DFT results

Q: What does rev-vdW-DF2 give for CH3CH(CH2)CH3* → CH3C(CH2)CH3* + H* on Al/Cu-terminated θ-CuAl2(101)?
A: The C-H distance in the transition state (breaking bond) is 1.70 Å, the magnitude of the transition state's imaginary frequency (rigid slab) is 583 cm-1, the net Bader charge on the adsorbate in the transition state is -0.73 e and the zero-point correction to the forward barrier is -0.16 eV.

Task: estimate the rev-vdW-DF2 result for the reaction CH2OH* → CHOH* + H* on Mo/Si-terminated tetragonal MoSi2(110).
Answer: C-H distance in the transition state (breaking bond) 1.79 Å, magnitude of the transition state's imaginary frequency (rigid slab) 573 cm-1, net Bader charge on the adsorbate in the transition state -0.38 e and zero-point correction to the forward barrier -0.17 eV

Task: estimate the rev-vdW-DF2 result for CH3C(O)CHCCH2* → CH2CCHC(CH2)O* + H* on Al/Ru-terminated RuAl(110).
Answer: C-H distance in the transition state (breaking bond) 1.49 Å, magnitude of the transition state's imaginary frequency (rigid slab) 841 cm-1, net Bader charge on the adsorbate in the transition state -1.55 e and zero-point correction to the forward barrier -0.14 eV

Q: What does rev-vdW-DF2 give for conversion of the ring species cyclo[CCCCHCHCH]* to cyclo[CCCCCHCH]* with release of H* onto Si/Ti-terminated Ti5Si3(0001) (remark: the program warned about an electronic state)?
A: The C-H distance in the transition state (breaking bond) is 1.91 Å, the magnitude of the transition state's imaginary frequency (rigid slab) is 884 cm-1, the net Bader charge on the adsorbate in the transition state is -2.86 e and the zero-point correction to the forward barrier is -0.22 eV.